Formula	Case	Theory	Remark	Result
free-standing Hf0.5Zr0.5O2 slab (parent phase: polar orthorhombic Pca21, orientation: (011), cation layers: 8)	P ∥ c, alternating Hf/Zr planes, 3 HF(ads)/37 Å² on each face	r2SCAN+rVV10	not checked against measurements	mean bond length of F bound to 1 cation (at the polarization's negative face) 1.97 Å; mean Bader charge of F bound to 1 cation (at the polarization's negative face) -0.73 e; mean bond length of F bound to 2 cations (at the polarization's negative face) 2.11 Å; mean Bader charge of F bound to 2 cations (at the polarization's negative face) -0.78 e; mean bond length of O bound to 3 cations (at the polarization's negative face) 2.06 Å; mean Bader charge of O bound to 3 cations (at the polarization's negative face) -1.27 e
free-standing HfO2 slab (parent phase: polar orthorhombic Pca21, orientation: (111), cation layers: 5)	polar axis [001], (1×2) surface cell of 90 Å² with 1 × (F⁻ adsorbed on the P+ surface, F substituted for O on the P− surface)	r2SCAN+rVV10	not checked against measurements	mean bond length of F bound to 1 cation (at the polarization's positive face) 1.93 Å; mean Bader charge of F bound to 1 cation (at the polarization's positive face) -0.72 e; mean bond length of O bound to 2 cations (at the polarization's positive face) 2.02 Å; mean Bader charge of O bound to 2 cations (at the polarization's positive face) -1.28 e; mean bond length of O bound to 3 cations (at the polarization's positive face) 2.15 Å; mean Bader charge of O bound to 3 cations (at the polarization's positive face) -1.34 e
free-standing ZrO2 slab (parent phase: polar orthorhombic Pca21, orientation: (011), cation layers: 8)	polar c axis, 1 O replaced by 2 F apiece on each surface per 38 Å² cell, faces labeled by the as-cut polarization	r2SCAN+rVV10	not checked against measurements; the film left that phase as it relaxed, and what it became depends on the search	mean bond length of F bound to 1 cation (at the polarization's positive face) 1.91 Å; mean Bader charge of F bound to 1 cation (at the polarization's positive face) -0.70 e; mean bond length of F bound to 2 cations (at the polarization's positive face) 2.19 Å; mean Bader charge of F bound to 2 cations (at the polarization's positive face) -0.80 e; mean bond length of O bound to 3 cations (at the polarization's positive face) 2.11 Å; mean Bader charge of O bound to 3 cations (at the polarization's positive face) -1.30 e